DFT results

According to DFT-PBEsol, MoPb3O8 (molybdenum lead oxide) [Immm] (remark: doubtful: the cell and its end members may not have kept one structure) has an energy of mixing from PbO2 and MoO2 in the P42/mnm structure of -114.8 meV/atom.